When Mg on Hf's site next to interstitial Cu in monoclinic HfO2 (P21/c) (charge +2, spin 1/2, about C1 symmetry, nucleus: O with 3 Hf at 2.03 to 2.19 Å, 2.72 Å from the atom with the most spin) is calculated with hybrid DFT (HSE06), the principal ¹⁷O hyperfine value (smallest in size) is 0.04 MHz, the principal ¹⁷O hyperfine value (middle in size) is -0.35 MHz, the principal ¹⁷O hyperfine value (largest in size) is -26.6 MHz and the core-polarization part of the isotropic ¹⁷O hyperfine coupling is 7.37 MHz. We ran r2SCAN+rVV10 on t-Hf0.5Zr0.5O2:Ag (P42/nmc) with 6.25% Ag on the cation sublattice and 4.69% charge-compensating V_O on the O sublattice (σ = 0, single SQS configuration, Hf15Zr15Ag2O61) (remark: this method missed its lab check; the tetragonal cell is distorted, and is tetragonal only on average) and found that its energy relative to the polar Pca21 phase is -18.0 meV per formula unit. We ran DD-PBE0 on HSE06 geometries on the Na-B pair (Na_Mg–B_Mg) in magnesium oxide (Fm-3m, cubic) (charge +1, spin 1/2, about C1 symmetry, nucleus: O with 6 Mg at 2.10 to 2.17 Å, 2.68 Å from the atom with the most spin) and found that its isotropic ¹⁷O hyperfine coupling a is -19.6 MHz, its axial ¹⁷O hyperfine coupling b (A∥ = a + 2b) is -18.5 MHz, its quadrupole coupling eQVzz/h of ¹⁷O is -2.05 MHz and its net spin on the atom (in its Voronoi cell) is 0.107 electrons. We ran DFT (r2SCAN) on wurtzite ZnS with Mg on 50% of the cation sites (stress-free, one quasi-random Zn24Mg24S48 cell) (remark: not checked against measurements) and found that its lattice constant a is 3.915 Å and its lattice constant c is 6.361 Å. We ran ωB97X-D3(BJ) on the gas-phase ligand exchange RuH2(O)F2 + AlH3 → RuH3(O)F + AlH2F and found that its Al-F distance (new bond in the second product) is 1.66 Å, its Al-F Mayer bond order (new bond in the second product) is 1.08 and its Hirshfeld charge on the Al in the second product is 0.61 e. When the Mg-Mg pair (Mg_Si–Mg_Si) in alpha-quartz silica (charge -1, spin 1/2, about C1 symmetry, nucleus: Mg with 4 O at 1.84 to 2.20 Å, part of the defect, 4.64 Å from the atom with the most spin) is calculated with r2SCAN on HSE06 geometries, the quadrupole coupling eQVzz/h of ²⁵Mg is 13.3 MHz and the net spin on the atom (in its Voronoi cell) is 0.000 electrons. When an O atom (bonded to 2 In and 1 Ga; 3.36 Å from the defect) at an O vacancy (charge 0; the missing O was bonded to 3 In and 1 Ga; nearest metals In at 1.7 Å, Ga at 2.1 Å, In at 2.3 Å, In at 2.4 Å and Ga at 3.0 Å) in amorphous oxide of In and Ga in the atomic ratio 1:2 is calculated with HSE06 on r2SCAN geometries (remark: such values missed their lab check; a learned potential made the glass), the quadrupole coupling C_Q of ¹⁷O is 3.54 MHz. When the gas-phase dissociation Co(vtms)(CO)2(NO) → Co(vtms)(CO)(NO) + CO (vtms: vinyltrimethylsilane) is calculated with B2GP-PLYP-D3(BJ)//ωB97X-D3(BJ) (remark: not checked against measurements), the bond dissociation energy at 0 K is 1.30 eV. We ran r2SCAN+rVV10//rev-vdW-DF2 on the reaction Zr(N(CH3)2)3Cp(g) + 3 SiH2I2(g) → ZrSi2(s) + CpH(g) + SiI4(g) + 3 CH3NCH2(g) + 3 H2(g) + 2 HI(g) (remark: this method missed its lab check, putting depositions too far uphill) and found that its electronic reaction energy is 5.84 eV, its reaction free energy with each gas at 1 bar (200 °C) is 1.58 eV, its reaction free energy with each gas at 1 bar (300 °C) is 0.82 eV and its reaction free energy with each gas at 1 bar (400 °C) is 0.05 eV. When a single Cr adatom on one-layer MoTe2 is calculated with DFT-PBEsol (remark: the same calculation in r2SCAN+rVV10 missed its lab check on barriers; a closer site of lower spin may have been missed), the hopping diffusion barrier in the easiest direction is 0.284 eV. We ran rev-vdW-DF2//r2SCAN+rVV10 on the reaction OH(surface) + HCl(g) → Cl(surface) + H2O(g) on Si(111), with one OH on each top Si atom, after replacing 7.8 OH per nm² by Cl (1.15 nm² cell) (remark: r2SCAN+rVV10 missed its lab check on metals) and found that its mean reaction energy (from zero up to this coverage) is -0.15 eV and its mean reaction energy (from 5.2 per nm² up to this coverage) is -0.11 eV. We ran hybrid DFT (HSE06) on Ar_i diffusion in zinc-blende gallium arsenide (path: the lowest for long-range travel, charge 0) (remark: the same calculation in r2SCAN missed its lab check) and found that its lowest principal value of the saddle's elastic dipole less the ground state's orientation average (positive if it expands the crystal) is -2.7 eV, its middle principal value of the saddle's elastic dipole less the ground state's orientation average (positive if it expands the crystal) is -1.2 eV and its highest principal value of the saddle's elastic dipole less the ground state's orientation average (positive if it expands the crystal) is 10.5 eV. We ran RPBE//rev-vdW-DF2 on the reaction Ir(EtCp)(cod)* + O* → Ir(cyclo[C(CHCH3)CHCHCHCH])(cod)* + OH* on Ir(211) precovered with 7.7 O per nm² (1.82 nm² cell, cod: 1,5-cyclooctadiene) (remark: the clean surface was searched harder than the layer; it binds differently on the clean surface; the clean surface's cell may differ in width) and found that its energy of the transition state less that on the clean surface, both relative to the gas is 0.60 eV. We ran HSE06 on r2SCAN geometries on an O atom (bonded to 2 In and 2 Ga at 1.89 to 2.21 Å) in amorphous In-Ga-Zn-O (In:Ga:Zn = 3:2:1) (quenched structure 6, no defects) (remark: such values missed their lab check; a learned potential made the glass) and found that its quadrupole coupling C_Q of ¹⁷O is 2.14 MHz. We ran PBE0-D3(BJ)//ωB97X-D3(BJ) on gaseous Co(acac)(C2H4) (name: (acetylacetonato)(ethylene)cobalt) (remark: not checked against measurements) and found that its vertical ionization energy is 7.16 eV, its adiabatic ionization energy is 6.47 eV, its adiabatic electron affinity is 0.12 eV and its anion vertical detachment energy is 0.27 eV. We ran DD-PBE0 on HSE06 geometries on the N-Al pair (N_O–Al_Zr) in HZO (Pc, monoclinic) (polar orthorhombic phase, Hf and Zr in alternate (001) planes, charge +3, spin 1/2, on the O site with 1 Hf and 2 Zr at a mean 2.11 Å, about C1 symmetry, nucleus: Hf with 7 O at 2.10 to 2.25 Å, 3.17 Å from the atom with the most spin) and found that its net spin on the atom (in its Voronoi cell) is 0.005 electrons. We ran transition-state theory on RPBE with r2SCAN+rVV10's prefactor on a single Al adatom on Cu(111) with both in-plane lattice constants reduced by 3% (remark: not checked against measurements; only a scale, as the barrier is under 3 kT) and found that its rate per path of hopping in the easiest direction (25 °C) is 5.2e+11 s⁻¹, its rate per path of hopping in the easiest direction (100 °C) is 7.2e+11 s⁻¹, its rate per path of hopping in the easiest direction (250 °C) is 1e+12 s⁻¹ and its rate per path of hopping in the easiest direction (400 °C) is 1.2e+12 s⁻¹. We ran DFT (r2SCAN) on an O atom (bonded to 3 In and 1 Zn at 2.03 to 2.37 Å) in amorphous In-Ga-Zn-O (In:Ga:Zn = 10:1:1) (quenched structure 5, no defects) (remark: such values missed their lab check; a learned potential made the glass) and found that its quadrupole coupling C_Q of ¹⁷O is 2.44 MHz and its field-gradient asymmetry η is 0.36. When the reaction GaCl3(g) → GaCl2* + Cl* (dissociative adsorption) at the two atoms of one dimer (bare As and bare As) on clean InAs(001)-β2(2×4) (topmost dimer, cell area 2.96 nm²) is calculated with r2SCAN+rVV10, the Ga-As distance at the transition state (a bond that the reaction forms) is 2.37 Å, the Cl-As distance at the transition state (a bond that the reaction forms) is 2.31 Å, the Ga-Cl distance at the transition state (a bond that the reaction breaks) is 3.33 Å and the lower bound on the transition state's imaginary frequency is 21 cm-1. When the reaction H2S → SH* + H* (dissociative adsorption) on bare Ge(100) surface with buckled (asymmetric) dimers ordered p(2×2) (surface supercell of 1.28 nm²) is calculated with RPBE//r2SCAN+rVV10 (remark: not checked against measurements), the adsorption energy before reaction (negative if bound) is -0.25 eV, the reaction energy (from the separated reactants to the product) is -0.84 eV and the reaction energy (from the separated reactants to the product, at the best site found) is -1.02 eV. When the vacancy-Fe pair (V_N–Fe_Ga) in alpha-gallium nitride (total spin moment of 4 μB in the +2 charge state and 5 μB in the +1 charge state) is calculated with DD-r2SCAN, the mass-weighted displacement ΔQ between the charge states (+2/+1) is 4.97 amu^½ Å and the largest displacement of an atom between the charge states (+2/+1) is 0.33 Å. We ran LAK on r2SCAN geometries on an O atom (bonded to 1 Ga and 3 Zn; 2.78 Å from the defect) at an O vacancy holding two H (charge 0; as two H on metals; the missing O was bonded to 1 Ga and 3 Zn; nearest metals Ga at 1.8 Å, Zn at 2.1 Å, Zn at 2.2 Å, Zn at 3.1 Å and Zn at 3.2 Å) in amorphous Ga-Zn oxide (Ga:Zn = 1:2) (remark: such values missed their lab check; a learned potential made the glass; includes a lasting rearrangement of the glass) and found that its quadrupole coupling C_Q of ¹⁷O is 3.05 MHz. We ran r2SCAN+rVV10 on the P21/c monoclinic phase of HfO2 with Ca dopants on 6.25% of cation sites and W co-dopants on 6.25% (σ = 0, single SQS configuration, Hf28Ca2W2O64) and found that its effective coordination number of O is 3.3 and its mean bond length of O is 2.115 Å. We ran DFT-PBEsol on the band of the O-H stretch of weakly hydrogen-bonded OH bonded to two Zn (one mode per cell) at the reacting site after the step O-H* + TiCl4 → O-TiCl3* + HCl on amorphous InGaZnO4 with 6.9 OH per nm² (1.2 nm² cell) (remark: not checked against measurements; one small patch, and a learned potential made the glass; the product may have lower forms) and found that its infrared intensity (per cell, field normal to the surface) is 30 km/mol.